First-principles data

When a Ga atom (bonded to 4 O; 3.28 Å from the defect) at interstitial H (charge -1; as a hydroxyl; nearest metals Ga at 2.4 Å, Ga at 2.5 Å, Ga at 2.8 Å, In at 2.9 Å and In at 3.2 Å) in a-In-Ga-O (cation ratio In:Ga = 1:2) is calculated with HSE06 on r²SCAN geometries (remark: such values missed their lab check; a learned potential made the glass; metals trap two of the electrons, and in HSE06 such forms are almost never as stable as charge +1; includes a lasting rearrangement of the glass), the ⁷¹Ga quadrupolar coupling constant C_Q is 35.5 MHz.
We ran GGA-PBEsol on vanadium mononitride (VN) [No. 225] (fully relaxed (001)[110] shear deformation) (remark: in r2SCAN the structure is unstable, or nearly so, even before it's strained) and found that its Cauchy shear stress at 1.4% shear strain is 1.99 GPa, its Cauchy shear stress at 3.5% shear strain is 4.82 GPa, its Cauchy shear stress at 7% shear strain is 9.18 GPa, its Cauchy shear stress at 10.5% shear strain is 12.9 GPa, its Cauchy shear stress at 14% shear strain is 15.6 GPa and its Cauchy shear stress at 17.5% shear strain is 17.9 GPa.
When the gas-phase formation of TaH₃F₂ and BH₂F from TaH₂F₃ and BH₃ via ligand exchange is calculated with CCSD(T)//ωB97X-D3(BJ) (remark: not checked against measurements), the ΔH_r(T = 298 K) is 16.3 kJ/mol.
We ran r²SCAN on r²SCAN+rVV10 geometries on an O atom (in C8H19HfO3; bonded to H and Hf, and to Hf of the surface) of the adsorbed product of the step O-Hf(OtBu)3* + H2O → O-Hf(OH)(OtBu)2* + tBuOH (earlier: Hf(OtBu)4 binds at O-H and loses OtBu as tBuOH) on hydroxylated (1̄11) face of monoclinic-phase HfO₂ bearing 2.3 terminal and 2.3 bridging OH groups per square nanometer (surface concentration Γ = 0.76 nm⁻²) (remark: the product may have lower forms) and found that its O Bader charge (ground state) is -1.32 e, its q_Bader(O) with the core hole (hole charge included) is -0.81 e and its adsorbate Bader electron gain in the core-hole state (overstates charge transfer) is 0.21.
We ran r²SCAN+rVV10//rev-vdW-DF2 on Ni(Me-amd)2 adsorbed on Ni/Si-terminated NiSi(111) precovered with 1.3 Me-amd per nm² (1.54 nm² cell, Me-amd: N,N'-dimethylacetamidinate) (remark: the same calculation in rev-vdW-DF2 missed its lab check on clean surfaces) and found that its binding energy to the surface (negative if bound) is -4.61 eV and its weakening of adsorption relative to the clean surface (positive if weaker) is 0.73 eV.
We ran GGA-PBEsol on the band of the bend of OH bonded to Hf and Si (one mode per cell) at the reacting site after the step O-HfI3* + H2O → O-HfI2(OH)* + HI (earlier: HfI4 binds at O-H and loses I as HI) on OH-terminated α-cristobalite SiO₂(101) with 4.9 single Si-OH groups per nm² (A_cell = 1.6 nm²) (remark: not checked against measurements; the product may have lower forms) and found that its infrared band strength per cell for out-of-plane polarisation is 83 km/mol.
When a single Cu adatom at a B step (with a triangular microfacet), with Ru in every second site of its edge, of Cu(111) is calculated with transition-state theory on RPBE with PBEsol's prefactor (remark: the same calculation in r2SCAN+rVV10 missed its lab check on barriers; the added element's arrangement is assumed), the step-edge diffusion hop rate per path along the lower side of the step at 25 °C is 1.4e+07 s⁻¹ and the step-edge diffusion hop rate per path along the lower side of the step at 100 °C is 1.6e+08 s⁻¹.
When I loss from adsorbed CH₃CH₂I to give C₂H₅* and I* on Mo(110) after preadsorption of 2.3 C5H5 per nm² (lateral cell area: 1.75 nm²) is calculated with rev-vdW-DF2 (remark: this method missed its lab check on clean surfaces' barriers; any barrier to entering the layer is left out), the apparent activation barrier, referenced to the gas-phase reactant is -1.05 eV.
When substitutional P on the Si site (P_Si) in sinoite (disilicon dinitride oxide) (N↑ − N↓ equivalent to 0 μB at q = -1 and 1 μB at q = -2) is calculated with HSE (remark: it has rearranged away from the named sites; one charge is never the lowest (negative U); from an extrapolated curve; such barriers missed their lab check, and real ones can be far lower), the Marcus barrier for conduction-band electron capture by the -1 charge state is 0.43 eV.
We ran HSE06 on r²SCAN geometries on a Ga atom (bonded to 5 O at 1.82 to 2.03 Å) in a-Ga-Zn-O (cation ratio Ga:Zn = 2:1) (no defects, quench #3) (remark: such values missed their lab check; a learned potential made the glass) and found that its ⁷¹Ga quadrupolar coupling constant C_Q is -12.9 MHz.
We ran r²SCAN ΔSCF on r²SCAN+rVV10 geometries on a Zn atom (bonded to 2 C, and to O of the surface) of intact adsorbed ZnEt2 on amorphous InGaZnO4 with 6.9 OH per nm² (coverage 0.43 per nm²) (remark: its lab check passed, but had no case like this; one small patch, and a learned potential made the glass; the surface is metastable, as it has a lower form; its calibration, in a metal, may not carry over) and found that its Zn 2p3/2 core-level binding energy (CLBE, from the surface's pre-adsorption vacuum level, aligned to one measured peak) is 1026.44 eV.
When the bound P–vacancy pair, with the vacancy on the Mo site, in Mo₃Al [No. 223] (11 Mo and 1 Al around P, one Al hop giving V_Al + Al_Mo, vacancy E_f included, relative to P in P2(g) and removed Mo in its elemental phase) is calculated with RPBE on rescaled r²SCAN geometries (remark: not checked against measurements), the solution energy without ZPE correction is 0.22 eV and the energy of dissolution (r2SCAN ZPVE included) is 0.24 eV.
We ran ωB97X-D3(BJ) on the reactant complex of the gas-phase insertion GaF3 + SiHCl → Ga(SiHClF)F2 (singlet) and found that its entropy relative to the separated reactants at 298 K and 1 bar is -152.4 J/(mol K), its internuclear distance R(Ga–Cl) of the additional bond between the two reactant fragments is 2.23 Å, its Mayer bond order of the additional Ga–Cl bond between the two reactants is 0.74 and its q_Hirshfeld (first reactant fragment) is -0.08 e.
We ran r²SCAN ΔSCF on r²SCAN+rVV10 geometries on a Cl atom (no bond to the surface; accepting 3 H bonds from O; one of 2 alike) of reacted SiH2Cl2 (split into SiH2 (on O) and 2 × Cl (with no bond to the surface)) on hydroxylated MgO(111), with 13.1 bridging OH per nm² (coverage 1.09 per nm²) (remark: not checked against measurements; other products may be lower) and found that its Cl 2p3/2 binding energy shift relative to Cl bonded to Si in gas-phase SiH₂Cl₂ is -6.32 eV, its initial-state component of the Cl 2p3/2 binding energy shift with respect to Cl bound to Si in gaseous SiH₂Cl₂ is -5.05 eV and its final-state relaxation contribution to the Cl 2p3/2 chemical shift from chlorine bonded to silicon in the free SiH₂Cl₂ molecule is -1.27 eV.
We ran PBEsol ΔSCF on HSE06 geometries on a Ga atom (bonded to 3 N at 1.97 to 2.10 Å and 1 Ga at 2.67 Å; 1.8 Å from the defect's centre; 3.9 Å into the GaN from the interface at the N face (000-1) of GaN) at an N vacancy (charge -1; 3.6 Å into the GaN from the interface at the N face (000-1) of GaN) in a stack of commensurately strained Al₀.₂₅Ga₀.₇₅N on (0001) GaN (remark: atoms' shifts narrowly missed their lab check; one small model of the interface; the alloy is an ordered stand-in) and found that its Ga 2p core-level shift (CLS) referenced to the same atom in the defect-free cell is -0.77 eV, its initial-state Ga 2p binding energy shift relative to the same atom in the defect-free structure is -0.26 eV and its final-state contribution to the Ga 2p core-level shift relative to the same atom without the defect is -0.51 eV.
When substitutional Te on the As site (Te_As) in InAl₃As₄ [No. 215] (chemically ordered alloy) is calculated with DD-RSH-CAM (remark: a charge may not be stable; a further charge may be stable; this method missed its lab check), the most positive stable charge state is 1 e and the lower limit of the stable charge states is -1 e.
We ran CCSD(T)//ωB97X-D3(BJ) on the gas-phase dissociative ionization e⁻ + TeCl(NMe2) → TeCl + NMe2⁺ (rearranged) + 2 e⁻ (remark: not checked against measurements) and found that its thermochemical threshold at 0 K is 7.77 eV.
We ran ωB97M-V/SMD//B3LYP-D4 on the NH₃-aided breaking of the Si-H bond of Si(OH)₃-H by H2O under aqueous conditions (associative attack at 1 molar etchant, with 3 more water molecules included explicitly) (remark: this method missed its lab check) and found that its reactant-complex free energy at 25 °C, referenced to the free reactants is 22.2 kJ/mol, its G(TS1) − G(separated reactants) for Si–O bond formation with H transfer at 25 °C is 53.8 kJ/mol, its relative Gibbs energy of intermediate 1 (adduct, 25 °C, separated reactants = 0) is 44.6 kJ/mol, its free energy of the second transition state (Si–H bond breaking) relative to the isolated reactants at 25 °C is 76.8 kJ/mol, its second-intermediate free energy referenced to the free reactants (bond broken, entering group bonded to the centre, 25 °C) is 46.2 kJ/mol and its relative Gibbs energy of the third transition state (hydrogen transfer, 25 °C, separated reactants = 0) is 47.9 kJ/mol.
When bulk InP (F-43m) in which 3.12% of the indium sites are occupied by hafnium (impurity density 6.1×10²⁰ cm⁻³) (non-SOC calculation, ordered array of charge-neutral dopants, undoped r2SCAN+rVV10 cell parameters) is calculated with LAK on r²SCAN geometries (remark: the same calculation in HSE06 missed its lab check; dopant states pin the Fermi level, so the carrier count is an estimate), the BM shift (undoped host, RBA, same electron density n) is 0.218 eV, the optical effective mass of the undoped host in the rigid-band approximation at the same electron concentration is 0.144 m0 and the unscreened plasma frequency ħω_p (rigid-band model of the undoped host, same electron density) is 0.419 eV.
When the reaction SiH₃* → SiH₂* + H* on Si-terminated IrSi(011) (axes b < a < c) precovered with 15.3 Si per nm² (lateral cell area: 1.57 nm²) is calculated with optB88-vdW//rev-vdW-DF2 (remark: the same calculation in rev-vdW-DF2 missed its lab check on clean surfaces' barriers; the surface itself rearranges; the layer is metastable), the reverse E_a relative to isolated adsorbed products is 1.66 eV.
When the reaction HF(g) → HF(surface, split or whole) on Si(100)-(2×1):H (one H on each dimer atom) after adsorbing 2.5 HF per nm² (A = 1.18 nm² per surface cell) is calculated with RPBE//r²SCAN+rVV10 (remark: r2SCAN+rVV10 missed its lab check on metals; a rebuilt layer, which a real surface needn't reach), the integral reaction energy at this coverage, averaged from zero coverage is -0.96 eV and the average reaction energy from 1.7 per nm² to this coverage is -1.09 eV.
When cyclo[CCCH2CHCCCHCH] adsorbed on Ir(100) is calculated with rev-vdW-DF2, the closest C(ads)–Ir(surf) contact is 2.05 Å and the d_max(C-C) within the adsorbate is 1.53 Å.
We ran r²SCAN on HSE06 geometries on substitutional Zn on the Ge site (Zn_Ge) in rutile germanium oxide (charge 0, spin 1, about Cs symmetry, nucleus: O with 2 Ge at 1.87 to 1.91 Å and 1 Zn at 1.97 Å, 3.07 Å from the atom with the most spin) and found that its ¹⁷O quadrupole coupling constant is 8.09 MHz and its spin-up minus spin-down electron count in the atom's Voronoi cell is 0.247 electrons.
When substitutional Co on the Hf site (Co_Hf) in hafnium monocarbide (HfC) [No. 225] is calculated with RPBE on r²SCAN geometries (remark: not checked against measurements), the Co impurity formation energy, referenced to bulk Co and bulk Hf is 5.31 eV.